- Ba2BiTaO6 (space group C2/m), +0.75% uniaxial strain along [001]: TASK absorption edge at α = 10 μm⁻¹ 4.284 eV, reflectance at 589 nm 13.58 %, n at 589 nm 2.167, extinction coefficient κ (λ = 589 nm) 0.000, n at 193 nm 2.593, extinction coefficient κ (λ = 193 nm) 1.337
- PdCoAs (space group P4/nmm, no. 129), on the lattice of CoCuAs: r2SCAN-L density of states N(E) averaged over approximately E_F ± 0.2 eV 0.311 states/eV per atom
- Ni2Co2Ru (space group C2/m, no. 12): r2SCAN E_f 0.10 eV atom⁻¹
- CTe2 (space group P42/mnm, no. 136), at 2 GPa: rVV10 atomic volume 30.1 Å3/atom
- Al8Ni2Nb (space group Immm, no. 71): PET-OMAD-S (machine-learned potential) atomic volume 14.7 Å3/atom
- Li3NbO4 (space group I-42m): HSE06 calculated electronic band gap 7.09 eV
- Al6Si5 (space group R-3c, no. 167), +2% uniaxial strain along [0001], other dimensions held: MVS m_e* 0.49 m0
- Zr4S2Se5Te (space group P3m1, no. 156), -1.5% biaxial strain in the (0001) plane: rev-vdW-DF2 density of states N(E) averaged over approximately E_F ± 0.4 eV 0.220 states/eV per atom, total energy per atom referenced to zero strain 4.787 meV/atom, average in-plane normal stress (+ tensile, − compressive) -2.034 GPa
- V3TiTe8 (space group R-3m, no. 166), spins 120° order: LDA (remark: doubtful) E − E(FM start) 2.670 meV per V atom
- SnBaK2I6 (space group R3, no. 146), at 1 GPa: HSE06 m_e* 0.96 m0
- Ge4RuP4 (space group P1), -1.5% uniaxial strain along [100]: B3LYP calculated E_g^dir 2.551 eV
- MoWO5 (space group Pmma, no. 51): PET-MAD-S 1.6 (machine-learned potential) atomic volume 12.0 Å3/atom